trigonal ordered Cd0.5Hg0.5S (space group P3m1) by LAK → energy of formation -0.50 eV per atom